DFT results

Nb5C2N3 (space group P-6m2), B-for-C substitution, substitution level 1/8 | PBE (remark: doubtful: it includes the strain energy of another functional's geometry) | energy of substitution: 1.26 eV
Mo2S3Se (space group P3m1), As-for-S substitution (site 3 of 3), substitution level 1/12 | PET-OMat-S+D3(BJ) (machine-learned potential) | energy of substitution: 1.59 eV
WMoSeTe3 (space group P3m1), Cl-for-Se substitution, substitution level 1/4 | PET-MAD-S 1.6 (machine-learned potential) (remark: doubtful: it includes the strain energy of another functional's geometry) | energy of substitution: 0.44 eV
TaNbAl6 (space group C2/m), Sn-for-Al substitution (next to 8 Al, 3 Nb and 1 Ta), substitution level 1/18 | PBE (remark: doubtful: it includes the strain energy of another functional's geometry) | energy of substitution: 1.16 eV